We ran DFT-r2SCAN on FePt4PdAs (P4/mmm) (on the lattice of FePt4PdP) and found that its DOS near EF (about ±0.4 eV) is 0.362 states/eV per atom and its largest local magnetic moment (spin contribution) is 3.584 μ_B. When trigonal PdNi4Cu4In3 (P3m1, trigonal) (at 3 GPa) is calculated with SCAN+rVV10, the DOS near EF (about ±0.4 eV) is 0.497 states/eV per atom. When PdGa (Pnma) is calculated with DFT-r2SCAN (remark: doubtful: it relaxed to a cell whose proportions differ from the given one's by over 8%), the DOS near EF (about ±0.4 eV) is 0.342 states/eV per atom. When monoclinic AgAuCu4 (C2/m, monoclinic) (-1.5% uniaxial strain along [010]) is calculated with DFT (LDA), the DOS near EF (about ±0.4 eV) is 0.273 states/eV per atom. When Zr4S2Se5Te (P3m1) (-0.5% biaxial strain in the (0001) plane) is calculated with rev-vdW-DF2, the DOS near EF (about ±0.4 eV) is 0.216 states/eV per atom, the ΔE vs. the undeformed cell is 0.524 meV per atom and the avg. in-plane stress (+ = tension) is -0.651 GPa. When rhombohedral As8Te3 (R-3m, rhombohedral) (at 1 GPa) is calculated with DFT (LDA) (remark: doubtful: the k-mesh, or the interpolation on it, may be too coarse), the DOS near EF (about ±0.4 eV) is 0.190 states/eV per atom. When orthorhombic TaNbAsO7F (Amm2, orthorhombic) (on the lattice of TaNbSbO7F) is calculated with rMS-RPBEl, the DOS near EF (about ±0.4 eV) is 0.219 states/eV per atom. When monoclinic SnPt4Se10 (C2/m, monoclinic) (at 3 GPa) is calculated with MVS, the DOS near EF (about ±0.4 eV) is 0.145 states/eV per atom. We ran BEEF-vdW on Cr3WTi2C6 (C2/m) and found that its DOS near EF (about ±0.4 eV) is 0.579 states/eV per atom, its electron spin polarization in an energy window around EF is 40.45 % and its largest local magnetic moment (spin contribution) is 1.766 μ_B. We ran SG4 on monoclinic La4Cd4SiGe3 (C2, monoclinic) and found that its DOS near EF (about ±0.4 eV) is 0.557 states/eV per atom. We ran DFT-PBEsol on tetragonal ordered NiZr0.625Ti0.375 (I4/mmm, tetragonal) (+1.5% shear strain between [100] and [001]) and found that its DOS near EF (about ±0.4 eV) is 1.137 states/eV per atom, its ΔE vs. the undeformed cell is 0.347 meV per atom and its shear stress is 0.497 GPa. We ran r²SCAN-L on Fe4PdPtB4 (P4/m) (no spin) and found that its DOS near EF (about ±0.4 eV) is 1.200 states/eV per atom. When hexagonal TaNb2WSe8 (P-6m2, hexagonal) is calculated with GFN1-xTB (tight binding), the DOS near EF (about ±0.4 eV) is 0.785 states/eV per atom. We ran DFT-r2SCAN on orthorhombic RuCo3Si8 (Cmmm, orthorhombic) (at 4 GPa) and found that its DOS near EF (about ±0.4 eV) is 0.372 states/eV per atom. When monoclinic Sc4GeSe3 (P2/c, monoclinic) (-3% biaxial strain in the (001) plane) is calculated with DFT-r2SCAN, the DOS near EF (about ±0.4 eV) is 0.399 states/eV per atom, the ΔE vs. the undeformed cell is 17.58 meV per atom and the avg. in-plane stress (+ = tension) is -4.583 GPa. We ran PBEsol+SOC on hexagonal FeGa2Al6 (P-62m, hexagonal) (spins parallel) and found that its DOS near EF (about ±0.4 eV) is 0.343 states/eV per atom, its largest local magnetic moment (spin contribution) is 0.407 μ_B and its maximum absolute local orbital moment is 0.003 μ_B. We ran SG4 on YCu2Sc2Te2O4 (I4/mmm) (on the lattice of YCu2Bi2Te2O4) and found that its DOS near EF (about ±0.4 eV) is 0.141 states/eV per atom. When Y2PdPtGa4Al8 (I4/mmm) is calculated with DFT-PBEsol, the DOS near EF (about ±0.4 eV) is 0.237 states/eV per atom. When orthorhombic Zn4N2Se (Cmcm, orthorhombic) is calculated with DFT-PBEsol, the DOS near EF (about ±0.4 eV) is 0.090 states/eV per atom. When hexagonal LiTaO2 (P-6m2, hexagonal) is calculated with DFT-r2SCAN, the DOS near EF (about ±0.4 eV) is 0.451 states/eV per atom and the energy relative to the ordered P63/mmc structure is 662.9 meV per atom. When trigonal SbB7P6As2 (P3m1, trigonal) is calculated with HSEsol, the DOS near EF (about ±0.4 eV) is 0.050 states/eV per atom. When triclinic La4Ni3PtO10 (P-1, triclinic) (-3% biaxial strain in the (001) plane, other dimensions held) is calculated with DFT-PBEsol, the DOS near EF (about ±0.4 eV) is 0.185 states/eV per atom, the electron spin polarization in an energy window around EF is -23.48 % and the largest local magnetic moment (spin contribution) is 1.232 μ_B. When monoclinic Zr3In2S6 (C2/m, monoclinic) (-0.75% biaxial strain in the (010) plane) is calculated with DFT-PBEsol, the DOS near EF (about ±0.4 eV) is 0.348 states/eV per atom, the ΔE vs. the undeformed cell is 0.873 meV per atom and the avg. in-plane stress (+ = tension) is -0.762 GPa. We ran DFT-HSE06 on monoclinic Mg2Pd5Ag3Au2 (Cm, monoclinic) and found that its DOS near EF (about ±0.4 eV) is 0.252 states/eV per atom.